{"compound": "MgO", "space_group": "Fm-3m", "system": "B on O's site, neutral, 3 unpaired electrons", "method": "PBEsol (partly with r2SCAN force constants) + T-matrix and Boltzmann transport", "remark": "the same calculation in r2SCAN missed its lab check; leaves out scattering by the defect's spin or reorientation", "defect concentration for a 10% reduction in lattice thermal conductivity at 300 K [per cm³]": 5.7e+19}
{"compound": "amorphous indium gallium zinc oxide with an atomic ratio of In:Ga:Zn = 4:1:1", "system": "O atom (neighbours Zn at 1.95 Å (which has 4 O), Zn at 1.99 Å (4 O), In at 2.07 Å (5 O), In at 2.20 Å (6 O)), quenched sample no. 6, free of defects", "method": "LAK ΔSCF on r2SCAN geometries", "remark": "not checked against measurements; a learned potential made the glass", "ΔBE(O 1s) relative to the O mean in the defect-free film [eV]": 0.24}
{"compound": "Ti substituting for Ni at the (111) twin boundary in MnP-type NiSi", "system": "2.63 solute atoms per nm²", "method": "PBEsol + Landauer transport", "remark": "the same calculation in r2SCAN missed its lab check on pure metals' clean boundaries; may not be converged", "solute-induced increase in specific grain boundary resistance [fΩ m²]": 0.86, "resistance–area product (RA) [fΩ m²]": 2.33, "average electron reflection coefficient [%]": 59.1, "areal Landauer conductance [×10¹⁵ S/m²]": 0.2540}
{"compound": "Al(CH3)2Cl* → Al(CH3)2* + Cl* step on RuAl(100) with Al termination and 2.5 EtCp per nm² preadsorbed", "system": "slab area 1.61 × 10⁻¹⁴ cm² per cell", "method": "harmonic transition-state theory on r2SCAN+rVV10//rev-vdW-DF2", "remark": "the same calculation in rev-vdW-DF2 missed its lab check on clean surfaces' barriers; the saddle has no imaginary mode on a rigid slab; the layer rearranges into a higher form than its reference, and a lower one may exist; the search may have missed a lower arrangement of the layer; any barrier to entering the layer is left out; may be too fast, as any rise to the separated fragments isn't counted", "log10 of the reactive sticking coefficient at 300 °C, neglecting site blocking by the layer": -2.3}
{"compound": "wurtzite aluminium nitride", "space_group": "P63mc", "system": "oxygen incorporated on the nitrogen sublattice neighboring yttrium incorporated on the aluminum sublattice, charge 0, spin 1/2, about C1 symmetry, nucleus: Al with 4 N at 1.87 to 1.90 Å, 3.09 Å from the atom with the most spin", "method": "r2SCAN on HSE06 geometries", "remark": "this charge is never the stable one", "quadrupole coupling constant CQ(²⁷Al) [MHz]": 1.92, "spin-up minus spin-down electron count in the atom's Voronoi cell [electrons]": 0.011}
{"compound": "interstitial H in amorphous In-Al-Zn-O with an In:Al:Zn atomic ratio of 3:1:2", "system": "realization no. 6 of the 154-atom cell, electron chemical potential at the CBM, atomic reference ½H2", "method": "HSE06 (relaxed in HSE06)", "remark": "a learned potential made the glass; not checked against measurements; includes a lasting rearrangement of the glass", "energy of formation at the most favourable site as a hydroxyl group with two neighbouring trapped electrons (charge -1) [eV]": -0.05}
{"compound": "α-AlF3(01-12) with one extra AlF3 formula unit", "system": "ligand transfer F* + Hhfac → hfac* + HF, which hands hfac to the added Al atom (originally bonded to 5 F), periodic surface cell, 1.92 nm² in area", "method": "HSE06-D3(BJ)//r2SCAN+rVV10", "remark": "r2SCAN+rVV10 missed its lab check on barriers; a higher saddle may lie on the way; a lower path may exist; the barrier may be largely the molecule's release from another site; the product has a lower form", "max_(i<j) (Ej − Ei) along the reaction path, including desorption [eV]": 2.34}
{"compound": "the reaction SiH3Cl* → SiH3* + Cl* on Ru/Si-terminated CsCl-type RuSi(110) precovered with 7.2 Cl per nm²", "system": "0.97 nm² cell", "method": "harmonic transition-state theory on RPBE//rev-vdW-DF2", "remark": "the saddle has no imaginary mode on a rigid slab; the surface itself rearranges; the layer rearranges into a higher form than its reference, and a lower one may exist", "300 °C reverse rate constant per site at unit coverages, log10(k/s⁻¹)": 6.8, "log10 of the reactive sticking coefficient at 300 °C, neglecting site blocking by the layer": -18.1}